Q: What does PBEsol give for the europium cobalt arsenide EuCo4As3 (space group P4/mmm) (keeping the EuCo4P3 lattice)?
A: The theoretical band gap is 0.0 eV.

Task: estimate the r2SCAN result for TiPd3 (space group Pmmn).
Answer: longest distance from Pd to its first shell of neighbours 2.825 Å

Task: estimate the PBEsol result for the cobalt palladium zirconium silicide CoPdZrSi2 (space group F222).
Answer: density of states within about 0.4 eV of the Fermi level 0.619 states/eV per atom

Q: What does PBEsol give for the cobalt silver platinum antimonide Co3AgPt2Sb6 (space group R-3)?
A: The volume is 19 Å³/atom.

Task: estimate the PET-OMat-S (machine-learned potential) result for PtPd6Cu intermetallic (space group P4/mmm) (remark: without LO-TO splitting).
Answer: highest zone-center phonon 214 cm-1

Q: What does mBEEF give for the manganese germanide Mn2Ge (space group P6_3/mmc)?
A: The density of states within about 0.2 eV of the Fermi level is 0.521 states/eV per atom, the spin polarisation near the Fermi level is -25.62 % and the largest spin moment on one atom is 3.363 μB.

Task: estimate the PBEsol result for the tungsten vanadium carbide WV2C (space group Cmcm).
Answer: volume 11 Å³/atom

Task: estimate the SevenNet-0 (machine-learned potential) result for the lead cadmium telluride Pb2CdTe3 (space group I4/mmm).
Answer: lowest optical phonon at the zone centre (negative if imaginary) -39.42 cm⁻¹

Task: estimate the HSE06 result for Cu2CdGeSe2Te2 (space group C2) ((010) biaxial strain, ε_∥ = -2.4%, ε_⊥ = 0).
Answer: theoretical smallest direct gap 0.939 eV, energy relative to the unstrained cell 12.65 meV/atom and mean in-plane stress, positive in tension -3.120 GPa

Task: estimate the r2SCAN result for the barium gadolinium selenide BaGd2Se3 (space group P-3m1) (remark: not the ground state; without LO-TO splitting).
Answer: highest zone-center phonon 177 cm-1

Task: estimate the MS2 result for CuCPS (space group R3m).
Answer: formation energy 0.7 eV/atom

Q: What does optB86b-vdW give for YAlO3 (yttrium orthoaluminate) (space group Pnma) ((100) biaxial strain, ε_∥ = +3%, ε_⊥ = 0)?
A: The theoretical smallest direct gap is 5.392 eV.

Q: What does PBEsol+SOC give for Pd5Cu (space group P4/mmm)?
A: The density of states within about 0.2 eV of the Fermi level is 1.733 states/eV per atom.

Task: estimate the r2SCAN+SOC result for Nb6CuAsP (space group P-6) (+1.2% equibiaxial strain in (0001)).
Answer: density of states within about 0.2 eV of the Fermi level 0.841 states/eV per atom, energy relative to the unstrained cell 3.306 meV/atom and mean in-plane stress, positive in tension 2.734 GPa

Task: estimate the rVV10 result for C4H10N2S4 (space group P2_1/c) ([010], [001] shear strain component = +1.5%).
Answer: electron effective mass 1.41 m_e

Task: estimate the HSE06 result for NiAl5 intermetallic (space group P-3m1).
Answer: theoretical band gap 0.0 eV

Task: estimate the HSE06+D3 result for C8H16N2O8S2 (space group P-1) (at a pressure of 4.5 GPa).
Answer: theoretical band gap 4.4 eV

Q: What does PBEsol+DMFT give for the vanadium platinum sulfide VPt2S6 (space group P-3m1) (at a pressure of 8 GPa)?
A: The largest lasting moment of a d shell in the paramagnet is 1.153 μB, the largest instantaneous moment of a d shell is 2.050 μB and the mass enhancement of the quasiparticles is 2.021.

Task: estimate the BEEF-vdW result for CaRh5 intermetallic (space group P6/mmm).
Answer: formation energy -0.1 eV/atom

Q: What does r2SCAN give for ordered In0.875Al0.125As (space group Amm2) (keeping the In7AlSb8 lattice)?
A: The mean distance to the nearest neighbour is 2.770 Å and the mean distance from the As site to its 4 nearest neighbours is 2.817 Å.

Task: estimate the HSE06 result for SnPb2TeO4Br2 (space group Amm2) (-2.4% equibiaxial strain in (100)).
Answer: lattice constant a 5.599 Å, lattice constant b 5.537 Å, lattice constant c 12.69 Å, density 7.464 g/cm³, mean distance to the nearest neighbour 2.364 Å and shortest distance from Te to its first shell of neighbours 1.991 Å

Task: estimate the PBEsol result for the cesium yttrium scandium sulfide Cs2YScS4 (space group P-3m1).
Answer: volume 26 Å³/atom

Q: What does optB88-vdW give for Y2S2Se (space group R-3m)?
A: The volume is 26 Å³/atom.

Task: estimate the SevenNet-0 (machine-learned potential) result for the molybdenum tungsten nitride Mo2WN (space group P6_3/mmc).
Answer: shear modulus (Hill average) 49.61 GPa, Young's modulus (Hill average) 140.2 GPa, elastic constant C11 358.2 GPa, elastic constant C12 269.6 GPa, elastic constant C13 215.0 GPa and elastic constant C33 331.0 GPa

Q: What does HSEsol+SOC give for CoGe2 (space group P42/mnm) (+3% biaxial strain in the (001) plane, other dimensions held)?
A: The density of states within about 0.2 eV of the Fermi level is 0.309 states/eV per atom, the energy relative to the unstrained cell is 26.53 meV/atom and the mean in-plane stress, positive in tension is 8.403 GPa.

Task: estimate the PBEsol+DMFT result for ordered ZrVS3.5Se0.5 (space group Cm) (keeping the Zr2Sn2S7Se lattice).
Answer: theoretical band gap 0.0 eV

Task: estimate the MACE-MPA-0 (machine-learned potential) result for Co4IrPtNi2Al8 (space group Fmm2).
Answer: bulk modulus 192 GPa

Q: What does PBEsol give for ScAuPd intermetallic (space group P4/mmm)?
A: The density of states within about 0.2 eV of the Fermi level is 0.589 states/eV per atom, the shear modulus (Hill average) is 35.72 GPa, the Young's modulus (Hill average) is 98.79 GPa, the elastic constant C11 is 152.6 GPa, the elastic constant C12 is 142.0 GPa and the elastic constant C13 is 113.7 GPa.

Task: estimate the PET-MAD-S 1.6 (machine-learned potential) result for Zn2InSb2 (space group I4/mmm) (+2.4% biaxial strain in the (110) plane, other dimensions held).
Answer: energy relative to the unstrained cell 6.060 meV/atom and mean in-plane stress, positive in tension 1.502 GPa

Q: What does r2SCAN give for the rubidium sodium copper phosphide RbNa2Cu3P2 (space group R-3m)?
A: The shear modulus (Hill average) is 22.04 GPa, the Young's modulus (Hill average) is 54.74 GPa, the elastic constant C11 is 64.53 GPa, the elastic constant C12 is 21.58 GPa and the elastic constant C13 is 25.44 GPa.

Q: What does HSE06 give for MgMn4Se2Te3 (space group I-4m2)?
A: The theoretical band gap is 1.8 eV.

Task: estimate the PET-MAD-S 1.6 (machine-learned potential) result for Ge3Sn4C3 (space group R3m).
Answer: volume 19 Å³/atom